Simulation summary

At the optB88-vdW//rev-vdW-DF2 level, the reaction Ru(CH2CHCHCH)(PhEt)* → Ru(PhEt)* + CH2CHCHCH* on Ru(10-11) (PhEt: ethylbenzene) (remark: the same calculation in rev-vdW-DF2 missed its lab check; the saddle has no imaginary mode on a rigid slab; the barrier may be too low, as DFT didn't follow the whole path) shows a forward activation barrier from the adsorbed reactant of 0.36 eV.